Computed values

Task: estimate the PBEsol against the same mixture relaxed again result for TiCrAs in P-62m (compare: mixture).
Answer: energy in PBEsol above the mixture of its competing phases -2 meV per atom

Q: What does PBEsol against the same mixture relaxed again give for Ta4ZnB in P4/mcc (compare: mixture)?
A: The energy in PBEsol above the mixture of its competing phases is 11 meV per atom.

Q: What does PBEsol against the same mixture relaxed again give for YNiC in P42/mmc (compare: mixture)?
A: The energy in PBEsol above the mixture of its competing phases is -14 meV per atom.

Task: estimate the PBEsol against the same mixture relaxed again result for CaAg₂Ge₂ in I4/mmm (compare: mixture).
Answer: energy in PBEsol above the mixture of its competing phases -37 meV per atom

Task: estimate the PBEsol against the same mixture relaxed again result for Y₃InN in Pm3̄m (compare: mixture).
Answer: energy in PBEsol above the mixture of its competing phases -126 meV per atom

Q: What does PBEsol against the same mixture relaxed again give for CsLaTe₂ in R3̄m (compare: mixture)?
A: The energy in PBEsol above the mixture of its competing phases is -79 meV per atom.

Q: What does PBEsol against the same mixture relaxed again give for L12 Ni₃In (compare: mixture)?
A: The energy in PBEsol above the mixture of its competing phases is 41 meV per atom.